Computed values

ZnInSn (P-1, no. 2) | DFT-r2SCAN | states at the Fermi level per eV per atom of its element (Zn 3d): 0.009 | states at the Fermi level per eV per atom of its element (In 5s): 0.094 | states at the Fermi level per eV per atom of its element (In 5p): 0.36 | states at the Fermi level per eV per atom of its element (Sn 5s): 0.072 | states at the Fermi level per eV per atom of its element (Sn 5p): 0.38
CaNiCN (P4/nmm, no. 129) | DFT-r2SCAN | states at the Fermi level per eV per atom of its element (Ca 3d): 0.21 | states at the Fermi level per eV per atom of its element (Ni 3d): 0.52 | states at the Fermi level per eV per atom of its element (C 2p): 0.25 | states at the Fermi level per eV per atom of its element (N 2p): 0.14